Calculated properties

amorphous SiO2 with 4.1 OH per nm², band of the O-H stretch of weakly hydrogen-bonded OH bonded to Si (one mode per cell) at the reacting site after the step O-H* + (O)2Hf(C5H5)(NMe2)* → (O)3Hf(C5H5)* + HNMe2 (earlier: HfCp(NMe2)3 binds at O-H and loses NMe2 as HNMe2, then the grafted group loses NMe2 as HNMe2 to another O-H), 1.5 nm² cell
functional: DFT-PBEsol
remark: one small patch, and a learned potential made the glass; the product may have lower forms
mean length of the stretching bonds: 0.974 Å